DFT results

We ran r²SCAN on tetragonal Al2SiTe in I-42d, #122 (temperature: 600, carriers: electrons, doping: 19) and found that its AMSET electron mobility along the second-best axis at 600 K is 85 cm² V⁻¹ s⁻¹, its fraction of electron scattering due to polar phonons in the pure crystal at 600 K is 88 %, its Fröhlich scattering rate for electrons in the pristine material at 600 K is 46.4 per ps, its AMSET-calculated mobility at 600 K for an electron concentration of 10¹⁹ cm⁻³ is 52 cm² V⁻¹ s⁻¹, its AMSET n-type conductivity at 600 K for n = 10¹⁹ cm⁻³ is 83 S/cm and its maximum n-type power factor along the best axis at 600 K (AMSET) is 34.7 μW/(cm K²).
When BiCuTe2 in Pnma (temperature: 600, carriers: electrons, doping: 19) is calculated with r²SCAN, the AMSET electron mobility along the second-best axis at 600 K is 18 cm² V⁻¹ s⁻¹, the fraction of electron scattering due to polar phonons in the pure crystal at 600 K is 88 %, the Fröhlich scattering rate for electrons in the pristine material at 600 K is 109.1 per ps, the AMSET-calculated mobility at 600 K for an electron concentration of 10¹⁹ cm⁻³ is 20 cm² V⁻¹ s⁻¹, the AMSET n-type conductivity at 600 K for n = 10¹⁹ cm⁻³ is 158 S/cm and the maximum n-type power factor along the best axis at 600 K (AMSET) is 53.4 μW/(cm K²).